Simulation summary

bare cubic TaN(100), distorted, surface Ta atom (bonded to 5 N, and to O of the adsorbate; 0.4 Å below the adsorbate-free surface's top heavy atom; one of 2 alike) beside intact adsorbed O3, coverage 0.65 per nm² | RPBE ΔSCF on r2SCAN+rVV10 geometries (remark: its lab check passed, but had no case like this; the thin slab distorts; the surface is metastable, as it has a lower form; the slab is probably too thin, so it may be 0.4 eV off; at best metastable, as a reacted form is lower) | ΔEB(Ta 4f7/2) relative to the substrate line -0.10 eV